wurtzite gallium mononitride (P63mc, #186), nitrogen interstitial complexed with an aluminum-on-gallium substitution, charge 0, spin 1/2, about C1 symmetry, nucleus: Ga with 4 N at 1.86 to 1.93 Å, 1.86 Å from the atom with the most spin by r2SCAN on HSE06 geometries (remark: the isotropic part lacks core polarization; in a test radical the isotropic part was over 25% off the all-electron value) => ⁶⁹Ga isotropic hyperfine coupling -84.2 MHz, axial hyperfine coupling constant b of ⁶⁹Ga (with A∥ = a + 2b) 2.61 MHz
Nb on Hf's site beside a vacancy of S in free-standing monolayer 1T-HfS2 by r2SCAN+rVV10 (remark: such values missed their lab check) => (+/2+) CTL above the VBM 0.74 eV, (+/2+) CTL below the CBM 0.88 eV, position of the +2/+1 defect transition level relative to E_vac -5.96 eV, (0/+) CTL above the VBM 1.20 eV, (0/+) CTL below the CBM 0.43 eV, position of the +1/0 defect transition level relative to E_vac -5.51 eV
Si(100)-(2×1), with one Cl on each dimer atom, one impact of a neutral 35 eV Ar atom, incident along the normal, on a line that passes 1.91 Å from Si 1.2 Å below the top and 0.14 Å from Si 2.5 Å below the top, slab at 0 K, depths below the host's highest atom, negative above it by r2SCAN molecular dynamics (remark: one trajectory, not a mean) => potential energy change at 548.7 fs 14.03 eV
wurtzite GaN containing 16.7 at.% boron relative to total cations, stress-free, one quasi-random Ga40B8N48 cell, uniform polarization reversal through the layered hexagonal structure by PBEsol (remark: the same calculation in r2SCAN+rVV10 missed its lab check; real films switch at far lower fields) => homogeneous-switching coercive field from the path's steepest slope, forward 36.3 MV/cm, backward-switching intrinsic E_c, from the steepest gradient of the energy–polarization path 35.4 MV/cm
rhombohedral IGZO (R3m, #160), scandium-on-gallium substitution by HSE06 (remark: a further charge may be stable) => only stable charge state q 0.00 e
native copper oxide modeled as Cu2O(100) with 5.6 bridging OH nm⁻², reaction O-H* + Mo(C6H6)2 → O-Mo(C6H6)(C6H6·H)*, 1.43 nm² cell by r2SCAN+rVV10 => d(H–C) of the new bond in the product 1.10 Å, d(Mo–O) of the new bond in the product 2.12 Å
Pca2_1 ZrO2 (101) slab in vacuum (8 cation layers), polar axis c, with 1 × (O replaced by NH) on each face per 37 Å² cell by r2SCAN+rVV10 (remark: not checked against measurements; it may have no barrier to the lower form; only metastable) => mean cation–anion bond length in cation layer 7 (numbered from the positively polarized face) 2.119 Å, mean cation–anion bond length in cation layer 8 (numbered from the positively polarized face) 2.103 Å
SiO2(101) surface in the α-cristobalite phase with a silanol number of 4.9 OH/nm² (single silanols), etch step (*O)3TiF + HF(g) + H2O(g) → (*O)2TiF2···*OH + H2O(g) (HF adding across the Ti-O back bond, with H2O as the proton's relay; Ti in place of the reacting Si atom), 1.63 nm² cell by HSE06-D3(BJ)//r2SCAN+rVV10 with a ωB97M-V cluster correction (remark: r2SCAN+rVV10 missed its lab check on barriers; a better way to the gas may need less; a lower adsorbed state, with the proton already passed, may exist) => overall barrier height (greatest energy of any state above any preceding one, desorption steps included) 0.82 eV
cubic wolfram (Im-3m, #229), in shear on (112) along [11-1], other stresses relaxed by r²SCAN => minimum acoustic wave modulus ρv_min² (21% shear strain) 49.3 GPa, minimum acoustic wave modulus ρv_min² (28% shear strain) 10.4 GPa
anatase TiO2 with 1 Zr for Ti in 8 formula units, (101) film at 0% biaxial strain, space group P-42m, the ideal anatase cell's axes by PBEsol (remark: not checked against measurements) => lattice parameter a 3.796 Å, b-axis length 3.796 Å, c 9.721 Å, V per formula unit 35.02 Å3
Li2Pd3B (P4332), r2SCAN structure by r2SCAN + Boltzmann transport with a constant relaxation time (remark: this method missed its lab check on Hall coefficients for a constant mean free path) => 295 K ordinary Hall coeff. (low field, − for electrons, + for holes) -17.3 ×10⁻¹⁰ m³/C
anatase TiO2 with 3 Sc for Ti and 1 interstitial Sc in 16 formula units, lowest arrangement found, stress-free, space group P1, the ideal anatase cell's axes a ≤ b by PBEsol (remark: not checked against measurements) => lattice parameter a 3.830 Å, b-axis length 3.904 Å, c 9.569 Å, V per formula unit 35.78 Å3, maximum deviation of the cell angles from 90° 0.1 °